A (101)-oriented surface of Rh3Hf2Y (P4/mmm, tetragonal) (d_slab = 9.2 Å) was studied in HISS (remark: doubtful: it includes the strain energy of another functional's geometry), where its E_surf equals 2.01 J/m^2.
ordered Ba0.5Sr0.5Ag4Zn (P-6m2, hexagonal) was studied in rev-vdW-DF2 (remark: doubtful: it includes the strain energy of another functional's geometry), where its formation enthalpy equals -0.19 eV per atom.